Calculated properties

Q: What does r²SCAN give for an O vacancy with added 2 F near the interface of amorphous Al2O3 on amorphous InGaZnO4 (1.2 Å into the amorphous Al2O3 from interface 1) (remark: one site in one model; shallow levels aren't counted)?
A: The Fermi-level-independent charge state in the band gap of amorphous InGaZnO₄ is 0.00 e.

Q: What does r²SCAN give for an O vacancy with added F near the interface of amorphous HfO2 on amorphous InGaZnO4 (0.0 Å into the amorphous HfO2 from interface 1) (remark: one site in one model; shallow levels aren't counted; includes a wider rearrangement of the stack)?
A: The Fermi-level-independent charge state in the band gap of amorphous InGaZnO₄ is 1 e.

Task: estimate the HISS result for near-interfacial V_O defect with one F atom added, a-SiO₂ on a-InGaZnO₄, model #2 (z = 5.7 Å into amorphous SiO₂, with z = 0 at interface 2) (remark: one site in one model; shallow levels aren't counted).
Answer: Fermi-level-independent charge state in the band gap of amorphous InGaZnO₄ 1 e